Computed values

Calculations on Sb8TeSe4S7 [No. 6] with PBE+D3(BJ) yield an excess enthalpy over a mechanical mixture of Pm Sb8Se5S7 and Pm Sb8Te5S7 of 1.561 meV/atom.